Computed values

Formula  System  Theory  Rise of the Si(OH) (at 103.29 fs) [Å]  Rise of the Si(OH) (at 130.29 fs) [Å]
Si0.5Ge0.5(100) surface whose Si–Ge dimers bear OH at Si and H at Ge, zigzagging across the row  recoil ejection of Si(OH) from the surface, 8.413 eV recoil along the outward surface normal applied to Si(OH) as a unit, 2 Si-Si and 1 Si-Ge surface bonds, Si 2.18 Å beneath the topmost atom, 1.22 nm² supercell, T = 0 K, single MD trajectory  r2SCAN molecular dynamics  3.51  4.00